{"formula": "Zn₂SSe", "sg": "Cm", "case": "(100) biaxial strain, ε = -1%", "xc": "PBEsol", "hole conductivity effective mass (directional harmonic mean) [m0]": 0.287, "E_strain [meV atom⁻¹]": 1.900, "mean biaxial stress (tension positive) [GPa]": -1.485}
{"formula": "TiMg₂SiO₆", "sg": "R3", "case": "(101̄0) biaxial strain, ε = +0.8%", "xc": "mBJ", "hole conductivity effective mass (directional harmonic mean) [m0]": 1.931}